At the rev-vdW-DF2 level, the (110) cubic KNa2Sb surface in Fm-3m (film 5.4 angstroms in thickness) shows a conduction band minimum below the vacuum level of 2.59 eV. As measured, KNa2Sb (cubic, Fm-3m) has an electron affinity of 1 eV (p-type photocathode).
At the r2SCAN meta-GGA level, the (10-10) trigonal RhGe4 surface in P3_121 (film 3.6 angstroms in thickness) shows an average nearest-neighbor distance of 2.407 Å, a slab thickness between the outermost nuclei of 3.018 Å and a smallest interatomic separation of 2.367 Å.
At the r2SCAN meta-GGA level, lead at the lithium position (next to 6 Cl) in cubic Li4Cl3Br in Pm-3m (1 out of 32) shows a length of lattice vector a of 5.262 Å, a doped-site bond distance d_avg, averaged over the 6 nearest neighbours of 2.957 Å and an atomic volume change ΔΩ/Ω0 of 4.314 %.
According to r2SCAN meta-GGA, a neutral Ge-on-Si antisite in SnGe2Si3N8 in R3m (28-atom cell) has a mean outward displacement of first-shell atoms from the defect site of 0.061 Å and a largest host-atom relaxation distance of 0.071 Å.